crystal  symmetry  case  theory  remark  solution energy of Mo relative to bulk Mo [eV]
NbN  P-6m2  interstitial Mo  RPBE on r2SCAN geometries  not checked against measurements  11.05